## BaZrO3 [I4/mcm]
a search for hops corrected in HSE06 (with a learned potential, which alone relaxed some or all structures) results
remark: here with no correction for the supercell's size
V_O diffusion barrier E_mig for transport in all three directions at the HSE06 level: 0.66 eV

## double perovskite La₂NiTiO₆
a search for hops corrected in HSE06 (with a learned potential, which alone relaxed some or all structures) results
remark: here with no correction for the supercell's size
V_O diffusion barrier E_mig for transport in all three directions at the HSE06 level: 0.82 eV

## Lu6WO12 [R-3]
a search for hops corrected in HSE06 (with a learned potential, which alone relaxed some or all structures) results
remark: here with no correction for the supercell's size
V_O diffusion barrier E_mig for transport in all three directions at the HSE06 level: 1.17 eV

## AlTaO₄ [C2/m], ion: O, by: vacancy, directions: 3
a search for hops corrected in HSE06 (with a learned potential, which alone relaxed some or all structures) results
remark: here with no correction for the supercell's size
V_O diffusion barrier E_mig for transport in all three directions at the HSE06 level: 2.15 eV

## Al₂MoO₆ [P4₂/mnm]
HSE06 (on a learned potential's structures, which DFT didn't relax again where its forces were small, with any size correction from that potential's own relaxations, and in HSE06's lattice) results
V_O diffusion barrier E_mig for transport in all three directions at the HSE06 level: 1.63 eV

## monoclinic ZrO₂
a search for hops corrected in HSE06 (with a learned potential, which alone relaxed some or all structures) results
remark: here with no correction for the supercell's size
V_O diffusion barrier E_mig for transport in all three directions at the HSE06 level: 1.16 eV

## TiSnO4 [P-421m], ion: O, by: vacancy, directions: 3
HSE06 (on a learned potential's structures, which DFT didn't relax again where its forces were small, with any size correction from that potential's own relaxations, and in HSE06's lattice) results
remark: here with no correction for the supercell's size
V_O diffusion barrier E_mig for transport in all three directions at the HSE06 level: 1.71 eV

## YMn₂O₅ [Pbam]
a search for hops corrected in HSE06 (with a learned potential, which alone relaxed some or all structures) results
V_O diffusion barrier E_mig for transport in all three directions at the HSE06 level: 1.89 eV

## wolframite-type InTaO₄
a search for hops corrected in HSE06 (with a learned potential, which alone relaxed some or all structures) results
V_O diffusion barrier E_mig for transport in all three directions at the HSE06 level: 1.83 eV

## monoclinic AlNbO4 [C2/m]
HSE06 (on a learned potential's structures, which DFT didn't relax again where its forces were small, with any size correction from that potential's own relaxations, and in HSE06's lattice) results
remark: here with no correction for the supercell's size
V_O diffusion barrier E_mig for transport in all three directions at the HSE06 level: 1.93 eV

## ZrTiO4 [P2/c]
HSE06 (on a learned potential's structures, which DFT didn't relax again where its forces were small, with any size correction from that potential's own relaxations, and in HSE06's lattice) results
remark: here with no correction for the supercell's size
V_O diffusion barrier E_mig for transport in all three directions at the HSE06 level: 0.82 eV

## pyrochlore Mn₂In₂O₇
a search for hops corrected in HSE06 (with a learned potential, which alone relaxed some or all structures) results
remark: here with no correction for the supercell's size
V_O diffusion barrier E_mig for transport in all three directions at the HSE06 level: 0.79 eV

## monoclinic HfO2 [P21/c]
a search for hops corrected in HSE06 (with a learned potential, which alone relaxed some or all structures) results
remark: here with no correction for the supercell's size
V_O diffusion barrier E_mig for transport in all three directions at the HSE06 level: 1.19 eV